DFT results

crystal & symmetry & case & theory & remark & relaxation energy (electron capture at charge +1) [eV] & mean phonon energy (electron capture at charge +1) [meV] & lower bound on the Huang Rhys factor (electron capture at charge +1) & classical barrier to nonradiative capture (electron capture at charge +1) [eV] \\
\hline
InAl7N8 & No. 8 & O_{i} defect, chemically ordered alloy & r²SCAN with HSE06 band edges & a lower state may be missing & 1.21 & 82 & 14.7 & 1.05 \\